Calculated properties

Q: What does HSE06-D3//r2SCAN+rVV10 give for SiH3(NiPr2) adsorbed on hydroxylated anatase TiO2(001) with 4.7 × 10¹⁴ terminal OH per cm² (coverage 0.78 per nm², intact) (remark: not checked against measurements; the real surface's reconstruction is left out)?
A: The adsorption energy (negative if bound) is -0.94 eV.

Q: What does rev-vdW-DF2 give for SiCl2(CH3)2/Cu(111) (remark: this method missed its lab check)?
A: The adsorption energy E_ads (negative = bound) is -0.42 eV and the ΔE_form (ref. CH4(g), SiH4(g), HCl(g), H2(g)) is -1.85 eV.

Task: estimate the RPBE-D3//r2SCAN+rVV10 result for Hf(NEtMe)4 adsorbed on bare Si(100), with buckled dimers (p(2×2)) (coverage 0.42 per nm², intact) (remark: the same calculation in r2SCAN+rVV10 missed its lab check).
Answer: adsorption energy (negative if bound) -3.32 eV

Task: estimate the RPBE//rev-vdW-DF2 result for CH3CH2CH3 adsorbed on Si-terminated tetragonal WSi2(112) (remark: the same calculation in rev-vdW-DF2 missed its lab check).
Answer: adsorption energy E_ads (negative = bound) 0.16 eV and formation energy with CH4(g) and H2(g) as reference states 1.76 eV

Q: What does RPBE-D3//r2SCAN+rVV10 give for MeSH adsorbed on amorphous SiO2 with 4.1 Si-CH3 per nm² (coverage 0.69 per nm², intact) (remark: not checked against measurements; one small patch, and a learned potential made the glass)?
A: The adsorption energy (negative if bound) is -0.45 eV.

Q: What does RPBE//rev-vdW-DF2 give for RhF3/Rh(111) (remark: the same calculation in rev-vdW-DF2 missed its lab check; some starts fell apart, so it may be short-lived)?
A: The adsorption energy E_ads (negative = bound) is -2.51 eV and the formation energy relative to Rh(s), HF(g) and H2(g) is 1.72 eV.

Task: estimate the optB88-vdW//rev-vdW-DF2 result for MoF4 on B/Mo(110) at an B precoverage of 23.2 atoms/nm² (1.12 nm² cell) (remark: the same calculation in rev-vdW-DF2 missed its lab check on clean surfaces; an adsorbed state may be short-lived; a ligand has nearly left the adsorbed molecule).
Answer: adsorption energy E_ads (negative = bound) -3.18 eV and adsorption energy penalty vs. the clean surface (positive = weaker binding) 1.17 eV

Q: What does HSE06-D3//r2SCAN+rVV10 give for NH3 on clean InP(110) (coverage 0.68 per nm², intact) (remark: the same calculation in r2SCAN+rVV10 missed its lab check)?
A: The adsorption energy (negative if bound) is -1.27 eV.

Q: What does r2SCAN+rVV10 give for HfCl4 on clean AlN(10-10) (coverage 1.08 per nm², intact) (remark: not checked against measurements)?
A: The adsorption energy (negative if bound) is -5.16 eV.

Task: estimate the HSE06-D3//r2SCAN+rVV10 result for Si(OEt)4 adsorbed on amorphous Al2O3 with 7.2 F per nm² (coverage 0.45 per nm², intact) (remark: not checked against measurements; one small patch, and a learned potential made the glass; the surface is metastable, as it has a lower form).
Answer: adsorption energy (negative if bound) -2.17 eV

Task: estimate the ωB97M-V//r2SCAN+rVV10 result for HCOOH on an a-InGaZnO4 surface with an OH density of 6.9 nm⁻² (coverage 0.86 per nm², intact) (remark: not checked against measurements; one small patch, and a learned potential made the glass; the surface is metastable, as it has a lower form).
Answer: adsorption energy (negative if bound) -1.12 eV

Q: What does RPBE//rev-vdW-DF2 give for Al(CH3)BrCl adsorbed on Al-terminated γ-TiAl(110) (remark: the same calculation in rev-vdW-DF2 missed its lab check)?
A: The adsorption energy E_ads (negative = bound) is -0.97 eV and the E_form (ref. Al(s), HBr(g), CH4(g), HCl(g), H2(g)) is -2.39 eV.